bare (110)-oriented molybdenum surface, C atom (in C5H5Co; bonded to H, 2 C and Co; one of 5 alike) of the adsorbed product of the step Co(C5H5)(CO)* → Co(C5H5)* + CO* (earlier: CoCp(CO)2 dissociates at its bond to CO), coverage 0.89 per nm² | r2SCAN ΔSCF on r2SCAN+rVV10 geometries (remark: not checked against measurements; the product may have lower forms) | initial-state part of the C 1s shift (relative to C bonded to H, 2 C and Co in gaseous CoCp(CO)2, after adding the adsorbate-free surface's work function) 0.20 eV
(101)-oriented α-cristobalite SiO2 with a single-silanol surface concentration of 4.9 × 10¹⁴ cm⁻², C atom (in a molecule with no bond to the surface; bonded to O and 2 C; one of 4 alike) of intact adsorbed Ni(acac)2, coverage 0.61 per nm² | r2SCAN ΔSCF on r2SCAN+rVV10 geometries (remark: not checked against measurements) | initial-state part of the C 1s shift (relative to C bonded to O and 2 C in gaseous Ni(acac)2) 1.19 eV
SiO2/4H-SiC(11-20), C atom (bonded to 1 C at 1.57 Å and 3 Si at 1.91 to 1.96 Å; 1.7 Å from the defect's centre; 5.2 Å into the 4H-SiC from the interface) at a Si vacancy (charge +1; spin moment 1 μB; 5.3 Å into the 4H-SiC from the interface) in a stack | PBEsol ΔSCF on HSE06 geometries (remark: atoms' shifts narrowly missed their lab check; one small model of the interface; atoms move off their sites) | initial-state contribution to the C 1s core-level shift relative to the same atom without the defect 1.13 eV | final-state component of the C 1s CLS vs. the same atom in the defect-free cell -0.09 eV